transition-state theory on rev-vdW-DF2//r2SCAN+rVV10 predicts that tris(dimethylamino)silane adsorbed on a full inhibitor layer of (dimethylamino)trimethylsilane (bound by SiMe3(NMe2) + H* → SiC3H9* + C2H7N; 0.7 per nm²) on SiOCH model surface of methylated a-SiO2 (2.8 Si-CH3/nm², 1.4 OH/nm²) (1.45 nm² cell) (remark: not checked against measurements; one patch of a glass that a learned potential made; the slab may have a lower form; with estimated vibrations) has an activation energy for molecular desorption from the Arrhenius equation at 250 °C of 0.59 eV, a log10(k_des/s⁻¹) for molecular desorption at 150 °C of 11.3 and a log10(k_des/s⁻¹) for molecular desorption at 250 °C of 12.7.
transition-state theory on r2SCAN+rVV10 predicts that trichloro(cyclopentadienyl)hafnium adsorbed on a full inhibitor layer of acetic acid (bound by AcOH + OH* → C2H3O2* + H2O; 6.7 per nm²) on amorphous HfO2 with 6.7 OH per nm² (1.19 nm² cell) (remark: not checked against measurements; one patch of a glass that a learned potential made; with estimated vibrations) has an activation energy for molecular desorption from the Arrhenius equation at 250 °C of 1.06 eV, a lg(A/s⁻¹) for desorption of the undissociated molecule, T = 250 °C of 19.8, a log10(k_des/s⁻¹) for molecular desorption at 150 °C of 7.1, a log10(k_des/s⁻¹) for molecular desorption at 250 °C of 9.6 and a log10(k_des/s⁻¹) for molecular desorption at 350 °C of 11.2.
transition-state theory on r2SCAN+rVV10 gives (cyclopentadienyl)tris(dimethylamido)hafnium adsorbed on a full inhibitor layer of (dimethylamino)trimethylsilane (bound by SiMe3(NMe2) → SiC5H14N* + ½ H2; 1.9 per nm²) on clean Ru(0001) surface (1.57 nm² cell) (remark: not checked against measurements; with estimated vibrations) an activation energy for molecular desorption from the Arrhenius equation at 250 °C of 0.67 eV, a lg(A/s⁻¹) for desorption of the undissociated molecule, T = 250 °C of 19.1, a log10(k_des/s⁻¹) for molecular desorption at 150 °C of 11.1 and a log10(k_des/s⁻¹) for molecular desorption at 250 °C of 12.7.
transition-state theory on optB88-vdW//r2SCAN+rVV10 gives Hf(NO3)4 adsorbed on a full inhibitor layer of butanethiol (bound by BuSH → C4H9S* + ½ H2; 6.1 per nm²) on clean W(110) surface (1.48 nm² cell) (remark: not checked against measurements; the adsorbed precursor is ionized, so this holds only at about one per cell; with estimated vibrations) an activation energy for molecular desorption from the Arrhenius equation at 250 °C of 0.93 eV, a log10(k_des/s⁻¹) for molecular desorption at 150 °C of 6.5, a log10(k_des/s⁻¹) for molecular desorption at 250 °C of 8.7 and a log10(k_des/s⁻¹) for molecular desorption at 350 °C of 10.1.
transition-state theory on r2SCAN+rVV10 gives Mo(CO)6 adsorbed on a full inhibitor layer of 1,2,4-triazole (bound by triazole → C2H2N3* + ½ H2; 5.6 per nm²) on pristine TiN(100) (1.78 nm² cell) (remark: not checked against measurements; with estimated vibrations) an activation energy for molecular desorption from the Arrhenius equation at 250 °C of 0.55 eV, a lg(A/s⁻¹) for desorption of the undissociated molecule, T = 250 °C of 16.4, a log10(k_des/s⁻¹) for molecular desorption at 150 °C of 9.8, a log10(k_des/s⁻¹) for molecular desorption at 250 °C of 11.1 and a log10(k_des/s⁻¹) for molecular desorption at 350 °C of 11.9.